* amorphous Ga-Zn oxide (Ga:Zn = 2:1), O atom (bonded to 3 Ga at 1.84 to 1.91 Å), defect-free, quenched sample 8: r2SCAN with semicore states (remark: such values missed their lab check; a learned potential made the glass) C_Q (e²qQ/h) of ¹⁷O 5.21 MHz
* amorphous Ga-Zn oxide (Ga:Zn = 5:1), O atom (bonded to 2 Ga and 1 Zn; 3.65 Å from the defect) at interstitial H (charge -1; as H on metal; nearest metals Ga at 1.6 Å, Ga at 2.3 Å, Ga at 2.6 Å, Ga at 3.0 Å and Ga at 3.2 Å): LAK on r2SCAN geometries (remark: such values missed their lab check; a learned potential made the glass; usually not the lowest form at this charge) C_Q (e²qQ/h) of ¹⁷O -5.28 MHz
* amorphous 4:1:1 indium-gallium-zinc oxide, O atom (bonded to 4 In; to 3 In without the defect; 3.75 Å from the defect) at interstitial H (charge +1; as a hydroxyl; nearest metals Ga at 2.7 Å, Ga at 2.7 Å, In at 2.8 Å, In at 2.8 Å and In at 3.0 Å): HSE06 on r2SCAN geometries (remark: such values missed their lab check; a learned potential made the glass; the sign means little, as η is near 1) C_Q (e²qQ/h) of ¹⁷O -2.06 MHz
* amorphous 2:3:1 indium-gallium-zinc oxide, O atom (bonded to 2 Ga; to 3 Ga without the defect; 1.68 Å from the defect) at interstitial H (charge -1; as a hydroxyl; nearest metals Ga at 2.3 Å, Zn at 2.5 Å, In at 2.6 Å, Ga at 3.1 Å and In at 3.1 Å): HSE06 on r2SCAN geometries (remark: such values missed their lab check; a learned potential made the glass; metals trap two of the electrons, and in HSE06 such forms are almost never as stable as charge +1; includes a lasting rearrangement of the glass) C_Q (e²qQ/h) of ¹⁷O -4.57 MHz
* amorphous ternary oxide containing indium and gallium in a mole ratio of 1 to 5, O atom (bonded to 3 Ga at 1.82 to 1.92 Å), non-defective cell, melt-quench realization 6: r2SCAN with semicore states (remark: such values missed their lab check; a learned potential made the glass) C_Q (e²qQ/h) of ¹⁷O 4.07 MHz
* amorphous 1:2:1 indium-gallium-zinc oxide, O atom (bonded to 1 In, 1 Ga and 1 Zn at 1.83 to 2.16 Å), non-defective cell, melt-quench realization 5: r2SCAN with semicore states (remark: such values missed their lab check; a learned potential made the glass) C_Q (e²qQ/h) of ¹⁷O 6.38 MHz
* amorphous 1:4:1 indium-gallium-zinc oxide, O atom (bonded to 2 In and 1 Zn; to 2 In, 1 Ga and 1 Zn without the defect; 3.75 Å from the defect) at interstitial H (charge +1; as a hydroxyl; nearest metals Ga at 2.3 Å, In at 2.8 Å, Ga at 3.0 Å, Zn at 3.1 Å and Ga at 3.2 Å): r²SCAN (remark: such values missed their lab check; a learned potential made the glass; includes a lasting rearrangement of the glass; the sign means little, as η is near 1) C_Q (e²qQ/h) of ¹⁷O -2.27 MHz, asymmetry parameter of the nuclear quadrupole interaction 0.96
* amorphous In-Ga-Zn oxide (In:Ga:Zn = 5:1:6), O atom (bonded to 1 In and 3 Zn at 1.93 to 2.37 Å), defect-free, quenched sample 7: LAK on r2SCAN geometries (remark: such values missed their lab check; a learned potential made the glass) C_Q (e²qQ/h) of ¹⁷O 2.98 MHz